[OFR2] NbAs2 (C2/m), substitutional Mo impurity at the Nb site, 1 in 16 (remark: doubtful: it includes the strain energy of another functional's geometry): substitution energy E_sub = 1.01 eV
[r2SCAN+SOC] In3AlAs3Sb (Pm), neutral In-on-Sb antisite, 32-atom cell, from the pure elements (remark: doubtful: it includes the strain energy of another functional's geometry): energy of formation = 1.58 eV
[HSE06] TiNb6Ga (Amm2), Mn substituting for Ti, 1 in 4: average DOS within approximately ±0.4 eV of the Fermi level = 0.790 states/eV per atom
[PBEsol] Sr2Ga3Al5 (C222), Ni substituting for Al (site 2 of 4), 1 in 15: substitution energy E_sub = -0.63 eV
[r2SCAN] Na4NpO5 (I4/m): maximum spin magnetic moment on a single atom = 1.257 Bohr magnetons
[r2SCAN+rVV10] TiPtAu(110) surface (P4/nmm), 9.5 Å film: work function Φ = 4.83 eV
[PBEsol] Rh3CoRu3Ti (Pmm2): volumetric mass density = 11.22 g/cm3, mean nearest-neighbor separation = 2.611 Å, a = 2.708 Å, unit-cell edge length b = 4.245 Å, cell length c = 9.254 Å, average distance from Co to its 12 nearest neighbors = 2.636 Å
[r2SCAN] Cs2IrCl4I2 (I4/mmm): cell volume per atom = 33.4 Å³/atom
[PBEsol] Sc6In2O (Fm-3m): average DOS within approximately ±0.4 eV of the Fermi level = 1.011 states/eV per atom
[HSE06] Ca2RuSi2(010) surface (C2/m), 8.5 Å film: calculated VBM–CBM gap = 0.00 eV
[r2SCAN+rVV10] alpha-GeSe (Pnma): calculated largest gap near EF = 1.021 eV, calculated HOMO-LUMO gap = 1.021 eV [observed: band gap 1.08 eV (indirect)]
[LDA] Y6Ge2As3Se (P-1), neutral B at an interstitial site, 36-atom cell: average DOS within approximately ±0.4 eV of the Fermi level = 0.284 states/eV per atom
[PET-OMat-S (machine-learned potential)] MgTi4Rh5(110) surface (P4/mmm), 4.4 Å film: surface energy per unit area = 1.56 J m⁻²
[LDA+U+SOC] CsYMnBr6(11-20) surface (P312), 3.5 Å film (remark: doubtful: it includes the strain energy of another functional's geometry): surface energy per unit area = 0.21 J m⁻²
[PBEsol] Fe2O3 (R-3c): a = 4.711 Å, cell length c = 13.21 Å
[r2SCAN] AgBO2(001) surface (C2/c), 11.4 Å film: surface energy per unit area = 0.67 J m⁻²
[sX-LDA] Ga3AlP3Sb(11-20) surface (R3m), 4.0 Å film: calculated VBM–CBM gap = 2.17 eV
[PBEsol] Ag3Al5(110) surface (P4/mmm), 4.0 Å film (remark: doubtful): average DOS within approximately ±0.2 eV of the Fermi level = 0.539 states/eV per atom
[PBEsol] Ti3AgCu4 (Pmm2), neutral Cu vacancy (next to 4 Cu and 8 Ti), 32-atom cell: average DOS within approximately ±0.4 eV of the Fermi level = 0.842 states/eV per atom
[PBEsol] In2Al5P2As5 (Cm), substitutional Hg impurity at the In site (next to 4 As), 1 in 6: calculated largest gap near EF = 0.789 eV, calculated HOMO-LUMO gap = 0.000 eV
[r2SCAN+D3(BJ)] YClBr2 (C2/m), freestanding sheet, 3 layers: mean nearest-neighbor separation = 2.719 Å, thickness d from the bottommost to the topmost atom = 15.85 Å, average spacing between adjacent layers = 6.328 Å
[PBEsol] Sn2Si4C3Ge3 (P1), neutral Si vacancy (site 4 of 4), 24-atom cell: average DOS within approximately ±0.4 eV of the Fermi level = 0.190 states/eV per atom
[HSE12] YbZnPb, (10-10) thin film, about 8 Å thick: work function Φ = 4.20 eV
[PBEsol] RuCoNi2(11-20) surface (R-3m), 7.6 Å film: surface energy per unit area = 2.73 J m⁻²